the gas-phase abstraction Ru(EtCp)(dmpd) + OH → Ru(CH3C(CH2)CHC(CH2)CH2)(EtCp) + H2O, dmpd: 2,4-dimethylpentadienyl
functional: transition-state theory with Eckart tunneling on r2SCAN-D4//ωB97X-D3(BJ)
remark: not checked against measurements; part of the path wasn't followed, so the barrier may be higher; overstated, as the saddle lies below the reactants
log10(k∞/cm³ molecule⁻¹ s⁻¹) at 100 °C: -9.3
log10(k∞/cm³ molecule⁻¹ s⁻¹) at 200 °C: -9.7
log10(k∞/cm³ molecule⁻¹ s⁻¹) at 300 °C: -10.2
log10(k∞/cm³ molecule⁻¹ s⁻¹) at 400 °C: -10.6